Simulation summary

hexagonal InN (P63mc) with Te substituting for 6.25% of the N atoms (2.0×10²¹ cm⁻³), periodically repeated neutral dopants, lattice constants fixed at the undoped r2SCAN values, no SOC | HSE06 on r²SCAN geometries (remark: this method missed its lab check) | rigid-band optical mass m*_opt along c of the undoped crystal at matched electron density: 0.496 mₑ | Drude effective mass transverse to the c axis of the dopant-free host with the same number of electrons in rigid bands: 0.536 mₑ